Calculated properties

When the etch step CHF3(g) → CHF2 (on 1 S) + F (on 2 Mo) (CHF3 breaking its C-F bond) on monolayer MoS2, with one top S in 16 missing (1.40 nm² cell) is calculated with RPBE//r²SCAN+rVV10 (remark: not checked against measurements), the energy of the same dissociation (from the separated reactants to its lowest product found, which may be bonded otherwise than in the equation) is 1.72 eV.
When the etch step *HfF5 + HF(g) → *HfF5-F + H (on 1 O) (HF splitting its H-F bond) on amorphous HfO2 (6.7 F nm⁻²) (at a site where one Hf atom starts bonded to F at 1.89, F at 2.06, F at 2.09, F at 2.15, F at 2.16, O at 1.96 Å, 1.19 nm² cell) is calculated with ωB97M-V//r²SCAN+rVV10 (remark: not checked against measurements; an adsorbed atom ends beneath the surface; one patch of a glass that a learned potential made; one site of one small amorphous model; the surface is metastable, as it has a lower form), the energy of the same dissociation (from the separated reactants to its lowest product found, which may be bonded otherwise than in the equation) is -0.88 eV.
When the etch step Cl2(g) → 2 Cl (each on 1 Ir) (Cl2 breaking its Cl-Cl bond) on clean IrO2(110) (1.20 nm² cell) is calculated with rev-vdW-DF2//r²SCAN+rVV10 (remark: not checked against measurements; a structure isn't fully relaxed), the energy of the same dissociation (from the separated reactants to its lowest product found, which may be bonded otherwise than in the equation) is -3.95 eV.